When the gas-phase reaction WO2F2 + NH3 → WO2F(NH2) + HF is calculated with transition-state theory on r2SCAN-D4//PBE0-D3(BJ) (remark: not checked against measurements; the saddle lies below the separated products; the barrier from the reactants' complex may be much higher), the log10 of the effective first-order rate constant in s⁻¹ for 100 Pa of coreactant at 200 °C is -0.9, the log10 of the effective first-order rate constant in s⁻¹ for 100 Pa of coreactant at 300 °C is -0.2 and the log10 of the effective first-order rate constant in s⁻¹ for 100 Pa of coreactant at 400 °C is 0.2.
We ran r2SCAN+rVV10 on In-substituted wurtzite GaN (16.7% cation-site substitution) ((0001) growth plane, 0% biaxial strain, disorder represented by a single quasi-random Ga40In8N48 supercell) (remark: not checked against measurements) and found that its longitudinal wave velocity along the c axis at constant electric displacement is 7.64 km/s.